- W2MoSe3STe2 [P1], P1 order with 46% unlike pairs: DFT (LDA) (remark: doubtful: it includes the strain energy of another functional's geometry) configurational energy relative to the ordered Cm structure containing 42% unlike pairs 5.853 meV atom⁻¹
- Si3GeC4 [Cm], Cm order with 33% unlike pairs: GFN1-xTB (tight binding) configurational energy relative to the ordered Cm structure containing 42% unlike pairs 3.220 meV atom⁻¹
- MgZn3Se4 [Pm, monoclinic]: DFT-PBEsol configurational energy relative to the ordered Cm structure containing 42% unlike pairs -1.090 meV atom⁻¹